non-polar orthorhombic (Pbcn) Hf0.5Zr0.5O2 with Al on 12.5% of the cation sites and W on 6.25% of the cation sites, stress-free, one quasi-random Hf13Zr13Al4W2O64 cell by r2SCAN+rVV10 → mean Bader charge on Al atoms 2.60 e, mean Bader charge on Hf atoms 2.73 e, mean Bader charge on Zr atoms 2.69 e, mean Bader charge on W atoms 3.16 e, mean Bader charge on O atoms -1.36 e
(Mg, Si) co-doped layered hexagonal AlN with 8.33% Mg and 8.33% Si on the cation sites, layers held flat, epitaxially strained to the (0001) plane of the wurtzite phase at -2% biaxial strain, single Al40Mg4Si4N48 SQS by r2SCAN+rVV10 → mean Bader charge on Al atoms 2.52 e, mean Bader charge on Mg atoms 1.69 e, mean Bader charge on Si atoms 3.19 e, mean Bader charge on N atoms -2.51 e
antipolar orthorhombic (Pbca) Hf0.5Zr0.5O2 co-doped with 6.25 cat.% Al and 6.25 cat.% Ta, epitaxially strained to the (001) plane of the polar phase at -2% biaxial strain, in its own lowest-energy orientation, single Hf14Zr14Al2Ta2O64 SQS by r2SCAN+rVV10 → mean Bader charge on Al atoms 2.60 e, mean Bader charge on Hf atoms 2.73 e, mean Bader charge on Zr atoms 2.69 e, mean Bader charge on Ta atoms 3.03 e, mean Bader charge on O atoms -1.36 e
polar orthorhombic (Pca21) HfO2 with Al on 6.25% of the cation sites and H on 3.12% of the anion sites, stress-free, one quasi-random Hf30Al2O62H2 cell by r2SCAN+rVV10 → mean Bader charge on Al atoms 2.60 e, mean Bader charge on Hf atoms 2.72 e, mean Bader charge on O atoms -1.38 e, mean Bader charge on H atoms -0.61 e
layered hexagonal (held flat) AlN with In on 8.33% of the cation sites and La on 8.33% of the cation sites, stress-free, one quasi-random Al40In4La4N48 cell by r2SCAN+rVV10 → mean Bader charge on Al atoms 2.50 e, mean Bader charge on In atoms 1.63 e, mean Bader charge on La atoms 1.78 e, mean Bader charge on N atoms -2.37 e
In+Y co-substituted AlN in the zinc blende structure (cation site fractions: In 4.17%, Y 4.17%), fully relaxed Al44In2Y2N48 supercell, one special quasi-random structure by r2SCAN+rVV10 → mean Bader charge on Al atoms 2.49 e, mean Bader charge on Y atoms 1.96 e, mean Bader charge on In atoms 1.51 e, mean Bader charge on N atoms -2.43 e
antipolar orthorhombic (Pbca) ZrO2 with Al on 12.5% of the cation sites and compensating vacancies on 3.12% of the O sites, clamped to the polar phase's (001) plane at +2% biaxial strain, in its own lowest orientation, one quasi-random Zr28Al4O62 cell by r2SCAN+rVV10 → mean Bader charge on Al atoms 2.59 e, mean Bader charge on Zr atoms 2.68 e, mean Bader charge on O atoms -1.38 e
layered hexagonal (held flat) AlN with Mg on 25% of the cation sites and Hf on 25% of the cation sites, with the dopants filling whole columns along c, variable-cell relaxation to zero stress, Al24Mg12Hf12N48 supercell by r2SCAN+rVV10 → mean Bader charge on Al atoms 2.51 e, mean Bader charge on Mg atoms 1.71 e, mean Bader charge on Hf atoms 2.35 e, mean Bader charge on N atoms -2.27 e
antipolar orthorhombic (Pbca) HfO2 with Al on 6.25% of the cation sites and Ta on 6.25% of the cation sites, clamped to the polar phase's (001) plane at -2% biaxial strain, in its own lowest orientation, one quasi-random Hf28Al2Ta2O64 cell by r2SCAN+rVV10 → mean Bader charge on Al atoms 2.60 e, mean Bader charge on Hf atoms 2.73 e, mean Bader charge on Ta atoms 3.04 e, mean Bader charge on O atoms -1.37 e
rock salt Al0.75Sc0.25N with Si on 2.08% of the cation sites and C on 2.08% of the anion sites, stress-free, one quasi-random Al35Sc12SiCN47 cell by r2SCAN+rVV10 → mean Bader charge on Al atoms 2.53 e, mean Bader charge on Sc atoms 1.89 e, mean Bader charge on Si atoms 2.98 e, mean Bader charge on N atoms -2.37 e, mean Bader charge on C atoms -2.77 e
polar orthorhombic Hf0.25Zr0.75O2 (space group 29) with cation-site Al at 6.25% and compensating O vacancies on 1.56% of the O sublattice, fully relaxed Zr23Hf7Al2O63 supercell, one special quasi-random structure by r2SCAN+rVV10 → mean Bader charge on Al atoms 2.59 e, mean Bader charge on Zr atoms 2.69 e, mean Bader charge on Hf atoms 2.73 e, mean Bader charge on O atoms -1.37 e